First-principles data

rhombohedral Bi3AsTe6(0001) (#160)
functional: band alignment in G0W0 (on r²SCAN's bands)
remark: from the mean of two unlike faces
ionisation energy by G0W0: 5.34 eV
electron affinity by G0W0: 4.83 eV
barrier for holes from silicon by G0W0 at the most stable face: -0.60 eV
limiting barrier from silicon by G0W0: -0.60 eV
barrier for electrons from silicon by G0W0 at the most stable face: -0.21 eV

tetragonal Ga2MoO6(0 0 1) (#136)
functional: band alignment in G0W0 (on r²SCAN's bands)
ionisation energy by G0W0: 6.47 eV
electron affinity by G0W0: 4.44 eV

monoclinic BiScO4(1 0 1) (#13)
functional: band alignment in G0W0 (on r²SCAN's bands)
remark: about 1.3 eV less on a face of like energy
ionisation energy by G0W0: 8.03 eV
electron affinity by G0W0: 5.26 eV

Mg2ZrO4 (Pbam), (111) surface
functional: G0W0@r²SCAN, with the vacuum from r²SCAN
ionisation energy by G0W0: 7.65 eV
electron affinity by G0W0: 1.09 eV

orthorhombic MgSnO3 (magnesium metastannate) (#63), (0 0 1) surface plane
functional: band alignment in G0W0 (on r²SCAN's bands)
remark: from the mean of two faces 1.0 eV apart; about 0.5 eV more on a face of like energy; the crystal distorts in a learned potential
ionisation energy by G0W0: 9.27 eV
electron affinity by G0W0 at the most stable face: 4.72 eV

zinc-blende MgSe (F-43m), (110) surface
functional: band alignment in G0W0 (on r²SCAN's bands)
ionisation energy by G0W0: 7.85 eV
electron affinity by G0W0 at the most stable face: 3.22 eV

Ag2CdSiS4 (Pmn21), (010) surface
functional: band alignment in G0W0 (on r²SCAN's bands)
ionisation energy by G0W0: 6.56 eV
electron affinity by G0W0 at the most stable face: 4.16 eV

zinc-blende beryllium telluride(1 1 0)
functional: band alignment in G0W0 (on r²SCAN's bands)
ionisation energy by G0W0: 6.40 eV
electron affinity by G0W0: 3.17 eV

Ba3SrNb2O9 (P63/m), (10-14) surface
functional: G0W0@r²SCAN, with the vacuum from r²SCAN
ionisation energy by G0W0: 6.71 eV
electron affinity by G0W0: 0.94 eV

rutile tin(IV) oxide(1 1 0) (#136)
functional: band alignment in G0W0 (on r²SCAN's bands)
ionisation energy by G0W0: 9.63 eV
electron affinity by G0W0: 6.23 eV
measured: SnO2 (P42/mnm): ionisation energy = 7.9 eV, electron affinity = 4.8 eV

β-distrontium silicate(0 0 1) (#14), atoms: as cut
functional: G0W0@r²SCAN, with the vacuum from r²SCAN
ionisation energy by G0W0: 5.73 eV
electron affinity by G0W0: -1.77 eV

orthorhombic CdBe2S3(1 0 0) (#43)
functional: band alignment in G0W0 (on r²SCAN's bands)
ionisation energy by G0W0: 7.38 eV
electron affinity by G0W0 at the most stable face: 2.82 eV

scheelite-type sodium technetate(VII), (1 0 1) surface plane, atoms: as cut, against: water
functional: band alignment in G0W0 (on r²SCAN's bands)
ionisation energy by G0W0: 7.28 eV
electron affinity by G0W0: 1.97 eV
margin for making hydrogen at pH 7 by G0W0: 2.06 eV
margin for making oxygen at pH 7 by G0W0: 2.02 eV
limiting margin for splitting neutral water by G0W0: 2.02 eV

LiAgSiF6 (P-31c), (10-10) surface
functional: band alignment in G0W0 (on r²SCAN's bands)
ionisation energy by G0W0: 8.83 eV
electron affinity by G0W0 at the most stable face: 1.13 eV

orthorhombic magnesium germanium nitride(0 1 0) (#33), atoms: as cut, against: GaN
functional: G0W0@r²SCAN, with the vacuum from r²SCAN
ionisation energy by G0W0: 7.02 eV
electron affinity by G0W0: 2.39 eV

monoclinic InSeS(1 0 2) (#14)
functional: band alignment in G0W0 (on r²SCAN's bands)
ionisation energy by G0W0: 6.77 eV
electron affinity by G0W0 at the most stable face: 4.70 eV

Ca3SnSe4 (R-3m), (0001) surface
functional: band alignment in G0W0 (on r²SCAN's bands)
ionisation energy by G0W0: 5.33 eV
electron affinity by G0W0 at the most stable face: 2.83 eV

Y2O2Se (P-3m1), (0001) surface
functional: band alignment in G0W0 (on r²SCAN's bands)
ionisation energy by G0W0: 5.85 eV
electron affinity by G0W0: 1.92 eV

Nb9O21(AsO4) (C2), (10-1) surface
functional: band alignment in G0W0 (on r²SCAN's bands)
ionisation energy by G0W0: 8.59 eV
electron affinity by G0W0 at the most stable face: 4.57 eV

orthorhombic ZnAlON(0 1 0) (#26)
functional: band alignment in G0W0 (on r²SCAN's bands)
remark: about 0.5 eV less on a face of like energy
ionisation energy by G0W0: 7.52 eV
electron affinity by G0W0: 3.41 eV

orthorhombic NaAlI4 (sodium aluminum iodide) (#62), (0 1 1) surface plane
functional: band alignment in G0W0 (on r²SCAN's bands)
ionisation energy by G0W0: 8.12 eV
electron affinity by G0W0 at the most stable face: 2.32 eV

rhombohedral Tl2Zr(BO3)2(0001) (#166)
functional: band alignment in G0W0 (on r²SCAN's bands)
ionisation energy by G0W0: 6.38 eV
electron affinity by G0W0 at the most stable face: 0.89 eV

YInSe3 (Cmc21), (010) surface
functional: band alignment in G0W0 (on r²SCAN's bands)
ionisation energy by G0W0: 7.19 eV
electron affinity by G0W0 at the most stable face: 4.58 eV

Ga4GeSb2Te (I-42m), (102) surface
functional: band alignment in G0W0 (on r²SCAN's bands)
ionisation energy by G0W0: 5.25 eV
electron affinity by G0W0: 4.35 eV
barrier for holes from CdTe by G0W0 at the most stable face: -1.04 eV
limiting barrier from CdTe by G0W0: -1.04 eV
barrier for electrons from CdTe by G0W0 at the most stable face: 0.14 eV